{"formula": "aqueous cleavage of the Al-O bond of Al(OH)2(H2O)-OAl(OH)2(H2O) (a cluster model of Al2O3) by oxalic acid", "case": "3 added explicit waters, c(etchant) = 1 mol/L, via initial addition of the new group to the metal", "xc": "PBE0-D3(BJ)/SMD//B3LYP-D4", "remark": "this method missed its lab check; no saddle was found, so a constrained structure stands in for it; includes the metal's uptake of water; the metal may hold too few waters; forms with a further bridge, which can be much lower, were left out", "ΔG(separated reactants → transition state 2) for forming the Al–O bond at 25 °C [kJ mol⁻¹]": -22.6}
{"formula": "wet-etch step in which aqueous HF₂⁻ and NH₄⁺ together break the Si-Ge bond of the SiGe model SiH₂(GeH₃)-GeH₃", "case": "explicit solvation by 3 extra waters, 1 molar etchant in preassociated form, associative channel", "xc": "PBE0-D3(BJ)/SMD//B3LYP-D4", "remark": "this method missed its lab check; no saddle was found, so a constrained structure stands in for it; in ωB97M-V/SMD it lies below a neighboring minimum, so is no barrier from that side", "G(TS2) − G(separated reactants) for the Si–Ge bond-breaking step at 25 °C [kJ mol⁻¹]": 88.5}
{"formula": "aqueous reaction Si(NHSiH₃)(NH₂)₂-NHSiH₃ + F⁻ (Si–N cleavage, SiN_x cluster model)", "case": "with 3 extra explicit water molecules and 1 M etchant, via an associative route", "xc": "PBE0-D3(BJ)/SMD//B3LYP-D4", "remark": "this method missed its lab check; in ωB97M-V/SMD it lies below a neighboring minimum, so is no barrier from that side", "Gibbs free energy of the second transition state (H transfer) relative to the separated reactants at 25 °C [kJ mol⁻¹]": 66.2}
{"formula": "Si–O scission in SiO₂ by NH₂OH(aq) (attacking atom: O, cluster model: Si(OSiH₃)₃-OH)", "case": "with 3 extra explicit water molecules and 1 M etchant, via an associative route", "xc": "ωB97M-V/C-PCM//B3LYP-D4", "remark": "this method missed its lab check; in ωB97M-V/SMD it lies below a neighboring minimum, so is no barrier from that side", "Gibbs free energy of the second transition state (H transfer) relative to the separated reactants at 25 °C [kJ mol⁻¹]": 74.5}
{"formula": "H₃PO₄-mediated Si–O bond hydrolysis in SiF₃–OSiH₃ (SiO₂ cluster model) in water", "case": "with 3 extra explicit water molecules and 1 M etchant, via an associative route", "xc": "DLPNO-CCSD(T)/CBS//B3LYP-D4 plus ωB97M-V/SMD solvation", "remark": "this method missed its lab check; in ωB97M-V/SMD it lies below a neighboring minimum, so is no barrier from that side", "Gibbs free energy of the second transition state (H transfer) relative to the separated reactants at 25 °C [kJ mol⁻¹]": 33.2, "ΔG‡ for H transfer via TS3 measured from the separated reactants at 25 °C [kJ mol⁻¹]": 41.4}
{"formula": "water attack on cluster-modeled GaAs (Ga(OH)₂(H₂O)-AsH₂) with Ga-As bond rupture in aqueous solution", "case": "no further explicit waters, etchant at 1 mol/L, hydrolysis", "xc": "r2SCAN-D4/SMD//B3LYP-D4", "remark": "this method missed its lab check; no saddle was found, so a constrained structure stands in for it; includes the metal's uptake of water; the metal may hold too few waters", "G(TS2) − G(separated reactants) for the Ga–As bond-breaking step at 25 °C [kJ mol⁻¹]": 76.4}
{"formula": "Si–N scission by OH⁻(aq) at Si(OH)₂-NH in cyclo-Si(OH)₂NH(SiH₂NH)₃ (Si3N4 cluster model)", "case": "with 3 extra explicit water molecules and 1 M etchant, via an associative route", "xc": "PBE0-D3(BJ)/SMD//B3LYP-D4", "remark": "this method missed its lab check; in ωB97M-V/SMD it lies below a neighboring minimum, so is no barrier from that side", "Gibbs free energy of the second transition state (H transfer) relative to the separated reactants at 25 °C [kJ mol⁻¹]": 53.9, "G(TS3) − G(separated reactants) at 25 °C for Si–N bond breaking with 2 H transfers [kJ mol⁻¹]": 57.2}
{"formula": "the aqueous cleavage of the Mo-O bond of MoO2(OH)-OMoO2OH (a cluster model of MoO3) by F⁻", "case": "3 further explicit waters, etchant at 1 mol/L, a path on which the metal first binds the new group", "xc": "LC-ωPBE-D3(BJ)/SMD//B3LYP-D4", "remark": "this method missed its lab check; the vibrations don't confirm a saddle; includes the metal's uptake of water; the metal may hold too few waters; forms with a further bridge, which can be much lower, were left out", "G(TS2) − G(separated reactants) for the Mo–O bond-breaking step at 25 °C [kJ mol⁻¹]": -1.6}
{"formula": "the aqueous cleavage of the Si-O bond of Si(OH)2-O in the ring Si(OH)2O(SiH2O)2 (a cluster model of strained SiO2) by water", "case": "3 further explicit waters, in pure water, associative path", "xc": "PBE0-D3(BJ)/SMD//B3LYP-D4", "remark": "this method missed its lab check; in ωB97M-V/SMD it lies below a neighboring minimum, so is no barrier from that side", "ΔG(separated reactants → TS2) at 25 °C with 2 H transfers in TS2 [kJ mol⁻¹]": 71.4, "TS3 free energy vs. free reactants (H transfer with Si-O bond rupture, 25 °C) [kJ mol⁻¹]": 75.5}
{"formula": "aqueous cleavage of the Si-O bond of SiH(SiH3)2-OH (a cluster model of silicon) by HF with H3O⁺", "case": "explicit solvation by 3 extra waters, 1 molar etchant in preassociated form, associative channel", "xc": "LC-ωPBE-D3(BJ)/SMD//B3LYP-D4", "remark": "this method missed its lab check; no saddle was found, so a constrained structure stands in for it", "G(TS2) − G(separated reactants) for the Si–O bond-breaking step at 25 °C [kJ mol⁻¹]": 33.2}
{"formula": "the aqueous cleavage of the Si-F bond of Si(OH)3-F by water (helped by H3PO4)", "case": "3 further explicit waters, etchant at 1 mol/L, associative path", "xc": "ωB97M-V/SMD//B3LYP-D4", "remark": "this method missed its lab check; in ωB97M-V/SMD it lies below a neighboring minimum, so is no barrier from that side", "Gibbs free energy of the second transition state (H transfer) relative to the separated reactants at 25 °C [kJ mol⁻¹]": 55.2}
{"formula": "aqueous-phase reaction SiH(GeH₃)₂-SiH₃ + HF₂⁻ (Si–Si cleavage, SiGe cluster model)", "case": "with 3 extra explicit water molecules and 1 M etchant, via an associative route", "xc": "ωB97M-V/C-PCM//B3LYP-D4", "remark": "this method missed its lab check; no saddle was found, so a constrained structure stands in for it", "G_rel of the second TS (Si–Si bond rupture, 25 °C, zero at the isolated reactants) [kJ mol⁻¹]": 115.5}
{"formula": "the aqueous cleavage of the Si-N bond of Si(OH)3-NHSiH3 (a cluster model of silicon nitride) by water (helped by NH3)", "case": "3 further explicit waters, etchant at 1 mol/L, associative path", "xc": "ωB97M-V/SMD//B3LYP-D4", "remark": "this method missed its lab check; in ωB97M-V/SMD it lies below a neighboring minimum, so is no barrier from that side", "Gibbs free energy of the second transition state (H transfer) relative to the separated reactants at 25 °C [kJ mol⁻¹]": 52.5, "free energy of the Si–N bond-breaking transition state TS4 relative to the isolated reactants at 25 °C [kJ mol⁻¹]": 30.4}
{"formula": "aqueous oxidation of the Si-C bond of SiF3-CH3 (a cluster model of a low-k organosilicate) by H2O2 with F⁻", "case": "3 additional explicit water molecules, 1 M preassociated etchant, stepwise oxidation", "xc": "ωB97M-V/SMD//B3LYP-D4", "remark": "this method missed its lab check; probably too high, as this functional overestimates saddles with a long O-O bond", "Gibbs energy of the second transition state relative to the separated reactants (Si-O forms, C-O forms, Si-C breaks, O-O breaks and H transfer, 25 °C) [kJ/mol]": 129.9}
{"formula": "aqueous-phase Si–O bond cleavage by H2O in a Si(OSiH₃)₂(CH₃)-OSiH₃ cluster model of low-k organosilicate glass", "case": "+3 explicit H2O, pure H2O, associative", "xc": "LC-ωPBE-D3(BJ)/SMD//B3LYP-D4", "remark": "this method missed its lab check; in ωB97M-V/SMD it lies below a neighboring minimum, so is no barrier from that side", "Gibbs free energy of the second transition state (H transfer) relative to the separated reactants at 25 °C [kJ mol⁻¹]": 103.1}
{"formula": "HF-mediated In–P bond scission in the InP model cluster In(OH)₂(H₂O)-PH₂ in water", "case": "3 added explicit waters, c(etchant) = 1 mol/L, via initial addition of the new group to the metal", "xc": "PBE0-D3(BJ)/SMD//B3LYP-D4", "remark": "this method missed its lab check; no saddle was found, so a constrained structure stands in for it; includes the metal's uptake of water; the metal may hold too few waters", "ΔG(separated reactants → transition state 2) for forming the In–F bond at 25 °C [kJ mol⁻¹]": 44.1}